DFT results

DFT-PBEsol gives intermetallic Ta2W3Co4 in P-3m1 a formation energy of 0.1 eV per atom.
DFT-r2SCAN gives barium strontium iron oxide (BaSrFe4O8) in P-31m (remark: not the ground state) a formation energy of -2.1 eV per atom.
OFR2 predicts that intermetallic CaAu5Pb2 in Immm (remark: doubtful: it includes the strain energy of another functional's geometry) has a formation energy of -0.3 eV per atom.
DFT-r2SCAN predicts that intermetallic Mo4Ir in I4/m has a formation energy of 0.1 eV per atom.
MS1 gives Zr3Cr2C2N3 in I4mm (remark: doubtful: it includes the strain energy of another functional's geometry) a formation energy of -0.9 eV per atom.
PET-OMat-S (machine-learned potential) predicts that intermetallic VNiPd in Pmmn has a formation energy of -0.2 eV per atom.
DFT-r2SCAN predicts that intermetallic Ta2RuCo3 in R-3m has a formation energy of -0.1 eV per atom.
PET-MAD-S 1.6 (machine-learned potential) predicts that Al6PAs2Sb3 in Cm has a formation energy of -0.4 eV per atom.
DFT-HSE06 predicts that scandium tin oxide (Sc2SnO) in P6_3/mmc (remark: doubtful: it includes the strain energy of another functional's geometry) has a formation energy of -1.8 eV per atom.
DFT-r2SCAN predicts that Ga3Al5N7As in P3m1 has a formation energy of -1.1 eV per atom.
DFT-PBEsol predicts that lithium silver tungsten oxide (LiAgWO4) in I-4 has a formation energy of -1.7 eV per atom.
DFT-HSE06 gives zinc manganese titanium oxide (ZnMn2TiO6) in R3 a formation energy of -2.2 eV per atom.